crystal  space group  case  functional  remark  result  measured
Sc2 Te4 Y1  C2/m, #12  -  HSE06  -  density of states within about 0.2 eV of the Fermi energy 0.389 states/eV per atom  -
Al1 B2 Ba1 Ga1 O7  R3, #146  -  PBEsol  -  formation enthalpy -2.65 eV/atom  -
Rh1 Ti2  I4/mmm, #139  Nb(Ti), with 5.56% niobium  LDA  -  density of states within about 0.4 eV of the Fermi energy 0.664 states/eV per atom  -
Mn1 Ti1 V1 W1  F4̄3m, #216  (1 1 0) surface, slab thickness = 6.4 Å  PBEsol  -  density of states within about 0.2 eV of the Fermi energy 1.379 states/eV per atom  -
Ga2 In2 Se3 Te1  Pm, #6  two-dimensional structure, 3L  rVV10  -  calculated smallest direct gap 0.461 eV  -
Cu5 Ni1  Amm2, #38  (0 1 0) surface, slab thickness = 5.0 Å  PBEsol  -  electron work function 4.48 eV  -
Ga1 Pd8 Te2  P1̄, #2  -  HSE06  -  density of states within about 0.4 eV of the Fermi energy 0.298 states/eV per atom  -
Mg1 Ni1 P1  P4/nmm, #129  (1 0 0) surface, slab thickness = 9.4 Å  HSE06  -  electron work function 4.17 eV  -
ordered LaP₀.₂As₀.₈  Immm, #71  -  PBEsol  -  lowest zone-centre optic mode frequency (negative when imaginary) 63.12 cm-1  -
ordered Hf₀.₅Zr₀.₅Si  Amm2, #38  Ga(Si) (next to 4 Hf, 2 Si and 3 Zr), substitution level 1/12  optB88-vdW  doubtful: it includes the strain energy of another functional's geometry  substitutional energy 0.21 eV  -
Ge1 La1 N1 Pd1  P4/nmm, #129  -  PBEsol  -  density of states within about 0.4 eV of the Fermi energy 0.370 states/eV per atom  -
zinc-blende CdSe  -  (1 1 0) surface, slab thickness = 10.8 Å  PBEsol  -  IP 5.65 eV  CdSe (phase not stated): ionisation energy = 6.62 eV (single crystal, (110) face, 1x1 surface)